First-principles data

1. (110) CaLaAuZn surface (space group #216), 5.2 Å thick: HISS+SOC D(E) averaged from about 0.2 eV below to about 0.2 eV above EF 0.612 states/eV per atom